Calculated properties

gaseous ZnMe(OAc), name: (acetato)(methyl)zinc; G0W0@ωB97X-D3(BJ)//ωB97X-D3(BJ) (remark: not checked against measurements); IE of occupied level 14, numbered from the top with degenerate levels merged: 17.4 eV; IE of occupied level 15, numbered from the top with degenerate levels merged: 18.5 eV; IE of occupied level 16, numbered from the top with degenerate levels merged: 22.0 eV; IE of occupied level 17, numbered from the top with degenerate levels merged: 24.3 eV; IE of occupied level 18, numbered from the top with degenerate levels merged: 30.2 eV; IE of occupied level 19, numbered from the top with degenerate levels merged: 33.3 eV